Al(CH₃)ClI/Al₃Ti(110) (Al-terminated) was studied in r²SCAN+rVV10//rev-vdW-DF2 (remark: the same calculation in rev-vdW-DF2 missed its lab check on binding energies; some starts fell apart, so it may be short-lived), where its ΔG_ads (harmonic approximation, 200 °C, 10 Pa) equals -0.63 eV, its ΔG_ads (harmonic approximation, 300 °C, 10 Pa) equals -0.36 eV and its ΔG_ads (harmonic approximation, 400 °C, 10 Pa) equals -0.09 eV.

MoF6 adsorbed on a full inhibitor layer of trimethoxy(propyl)silane (bound by Si(nPr)(OMe)3 + H* → SiC5H13O2* + CH4O; 2.8 per nm²), less one molecule per cell, on a-SiO₂ with a surface OH coverage of 4.1 per nm² (cell footprint 1.45 nm²) was studied in r²SCAN+rVV10 (remark: not checked against measurements; one patch of a glass that a learned potential made; the slab has a lower form), where its adsorption energy of the intact molecule, negative when bound equals -0.57 eV.

An O atom (bonded to 2 In and 2 Zn at 2.00 to 2.21 Å) in amorphous In-Ga-Zn oxide (In:Ga:Zn = 5:1:3) (defect-free, quenched sample 4) was studied in r2SCAN (remark: such values missed their lab check; a learned potential made the glass), where its NQCC C_Q for ¹⁷O equals -3.16 MHz and its asymmetry parameter η of the electric field gradient tensor equals 0.42.

the gas-phase dissociative ionization e⁻ + GeH2Et2 → GeHEt2 + H⁺ + 2 e⁻ was studied in r²SCAN-D4//ωB97X-D3(BJ) (remark: not checked against measurements), where its thermochemical onset at 0 K equals 17.08 eV.

gaseous SiMe3(StBu) (name: (tert-butanethiolato)trimethylsilane) was studied in ωB97M-V//ωB97X-D3(BJ) (remark: not checked against measurements), where its VIE equals 8.43 eV, its adiabatic IP equals 8.12 eV and its adiabatic electron affinity (optimised anion fragmented but still loosely held together) equals 0.05 eV.

Within r²SCAN-D4//ωB97X-D3(BJ), the gas-phase dissociative ionization e⁻ + In(OEt)3 → In(OEt)2 + OEt⁺ (rearranged) + 2 e⁻ (remark: not checked against measurements) is found to have a thermochemical onset at 0 K of 9.06 eV.

Within r²SCAN-D4//ωB97X-D3(BJ), gaseous Sc(NH2) (name: amidoscandium) (remark: not checked against measurements; not a one-electron transition, so may not be a spectrum's first strong band) is found to have a VIE of 5.87 eV.

Within HSE06 on r²SCAN+rVV10 geometries, antipolar orthorhombic Pbca ZrO₂ with a cerium cation fraction of 6.25% (lattice-matched to the polar phase's (111) plane under +2% biaxial strain, own minimum-energy orientation, cation disorder from a single Zr₃₀Ce₂O₆₄ SQS) (remark: not checked against measurements) is found to have a theoretical E_gap (counting any defect levels) of 3.89 eV.

the pre-reactive complex in the gas-phase reaction of MoO₂Br₂ with B(OH)(OSiH₃)₂ to give MoO(OB(OSiH₃)₂)(OH)Br₂ (singlet; second reactant: a molecular model of boron's hydroxyl; surface modeled: silica) was studied in ωB97M-V//ωB97X-D3(BJ) (remark: not checked against measurements), where its H_rel (298 K, separated reactants as zero) equals -28.7 kJ mol⁻¹.

Within PBEsol + Boltzmann transport with a constant mean free path, Sc₂BC₂ in I4/mmm, No. 139 (geometry optimized at the r²SCAN level) (remark: not checked against measurements) is found to have a relative resistivity change in a transverse magnetic field (orbital effect, averaged over three axes, B times mean free path of 100 T nm) of 0.82 %, a relative resistivity change in a transverse magnetic field (orbital effect, averaged over three axes, B times mean free path of 1000 T nm) of 16 %, an orbital contribution to the longitudinal magnetoresistance at Bλ = 100 T nm, averaged over x, y and z of 0.35 % and an orbital contribution to the longitudinal magnetoresistance at Bλ = 1000 T nm, averaged over x, y and z of 8.7 %.

monoclinic (P21/c) HfO2 with Y on 6.25% of the cation sites, Si on 3.12% of the cation sites and compensating vacancies on 1.56% of the O sites (stress-free, one quasi-random Hf29Y2SiO63 cell) was studied in HSE06 on r²SCAN+rVV10 geometries (remark: not checked against measurements), where its energy difference from the polar Pca2_1 phase, E − E(Pca2_1) equals -59.0 meV per formula unit.

Within ωB97M-V//ωB97X-D3(BJ), gaseous MoSCl (name: chlorosulfidomolybdenum) is found to have an energy change on structural relaxation of the cation after vertical ionization of -0.32 eV and a ΔE_relax (anion, neutral geometry → anion geometry) of -0.24 eV.

the gas-phase ligand exchange RhCl(CO)2 + AlH3 → RhH(CO)2 + AlH2Cl was studied in transition-state theory with Eckart tunneling on ωB97M-V//ωB97X-D3(BJ) (remark: not checked against measurements; in ωB97M-V at 300 °C it's limited by collisions, so only an upper bound; overstated, as the saddle lies below the reactants; the pair may be trapped as a complex), where its decadic logarithm of the reaction rate constant in cm³ per molecule per second at 100 °C in the high-pressure limit equals -9.4, its decadic logarithm of the reaction rate constant in cm³ per molecule per second at 200 °C in the high-pressure limit equals -9.3, its decadic logarithm of the reaction rate constant in cm³ per molecule per second at 300 °C in the high-pressure limit equals -9.3 and its decadic logarithm of the reaction rate constant in cm³ per molecule per second at 400 °C in the high-pressure limit equals -9.2.

Within r2SCAN, O on N's site in BN in F-43m (in its lowest form at each charge) (remark: not checked against measurements) is found to have an elastic dipole P at charge +1, Fermi level at the valence band maximum, with Pij = P δij (positive for expansion of the host) of 1.2 eV.

Within ωB97M-V/SMD//B3LYP-D4 with no outer waters, [Zr(OH)₂(H₂O)₆]²⁺ in aqueous solution (trigonal dodecahedral, S = 0) is found to have a lowest Zr–OH Wiberg bond index of 0.87, a Zr–OH Wiberg bond order (highest value) of 0.89, a lowest Zr–OH2 Wiberg bond index of 0.27 and a max. WBI(Zr–OH2) of 0.33.

A surface O atom (bonded to H, and to O of the adsorbate; donating an H bond to O; 1.4 Å above the adsorbate-free surface's top heavy atom) beside reacted atomic O (turned into HO2 (with OH from the slab, on Mg)) on OH-terminated MgO(111) with a bridging OH density of 13.1 nm⁻² (coverage 1.09 × 10¹⁴ cm⁻²) was studied in HSE06 ΔSCF on r²SCAN+rVV10 geometries (remark: other products may be lower; less sure, as electrons probably drifted into a level that the hole pulls down), where its BE(O 1s) relative to E_vac of the surface prior to adsorption (single-line experimental calibration) equals 536.33 eV and its O 1s core-level shift with respect to the substrate line equals 4.24 eV.